Q: What does r2SCAN give for beta-NbON(1 1 -1) surface?
A: The ionization energy is 6.53 eV.

Task: estimate the r2SCAN result for InAsSe(0 0 1) surface (Pnma).
Answer: ionization energy 5.45 eV

When PbS (Fm-3m) is measured, the ionisation energy is 5 eV (photoemission threshold).
Q: What does r2SCAN+rVV10 give for rock-salt PbS(1 0 0) surface?
A: The ionization energy is 4.40 eV.

Task: estimate the r2SCAN result for Ag2GaAlO4(10-10) surface (P-3m1).
Answer: ionization energy 5.48 eV

Q: What does r2SCAN give for black P(0 1 0) surface?
A: The ionization energy is 4.78 eV.

Task: estimate the r2SCAN+rVV10 result for the (001) surface of CuPdSbS3 (P212121).
Answer: ionization energy 5.34 eV

Task: estimate the r2SCAN result for the (010) surface of CdZn2Te3 (Cc).
Answer: ionization energy 5.42 eV

Task: estimate the r2SCAN+rVV10 result for Cs2SrP2O7(1 1 1) surface (C2/c).
Answer: ionization energy 5.16 eV

Task: estimate the r2SCAN result for Ba3Ir(CN)3(10-10) surface (P63/m).
Answer: ionization energy 1.97 eV

Q: What does r2SCAN+rVV10 give for Cd2SeS(11-20) surface (P3m1)?
A: The ionization energy is 6.11 eV.

Q: What does r2SCAN give for Hf3SnO8(-1 1 2) surface (P-1)?
A: The ionization energy is 6.77 eV.

Task: estimate the r2SCAN result for the (111) surface of Ba2NiWO6 (Fm-3m).
Answer: ionization energy 4.37 eV

Q: What does r2SCAN+rVV10 give for Rb4PbP2Se8(1 2 1) surface (Ibam)?
A: The ionization energy is 4.39 eV.

Q: What does r2SCAN give for the (110) surface of RbInTe2 (I4/mcm)?
A: The ionization energy is 3.45 eV.

Task: estimate the r2SCAN+rVV10 result for the (100) surface of Ag2SnSe2S (Cmc21).
Answer: ionization energy 5.57 eV

Q: What does r2SCAN+rVV10 give for CuInSnSe4(1 0 0) surface (I-4)?
A: The ionization energy is 5.66 eV.

Task: estimate the r2SCAN result for La2ZrS5(0 0 1) surface (Pnma).
Answer: ionization energy 6.17 eV

Q: What does r2SCAN give for PbZrO4(0 1 0) surface (P2/c)?
A: The ionization energy is 7.24 eV.

Q: What does r2SCAN give for the (12-1) surface of Sr2AuTaO6 (P21/m)?
A: The ionization energy is 6.28 eV.

Experimentally, HgTe (F-43m) has an ionisation energy of 5.5 eV (photoelectric threshold).
Task: estimate the r2SCAN+rVV10 result for cubic HgTe(1 0 0) surface (F-43m).
Answer: ionization energy 5.11 eV

Q: What does r2SCAN give for the (101) surface of Cu4TiTe4 (I-42m)?
A: The ionization energy is 4.79 eV.

Q: What does r2SCAN+rVV10 give for LaIn3S6(1 0 -1) surface (P21/m)?
A: The ionization energy is 6.20 eV.

Task: estimate the r2SCAN+U result for Ba2MnO3(1 0 -1) surface (C2/c).
Answer: ionization energy 2.72 eV

Task: estimate the r2SCAN+U result for ZnCrF5(1 1 0) surface (C2/c).
Answer: ionization energy 8.00 eV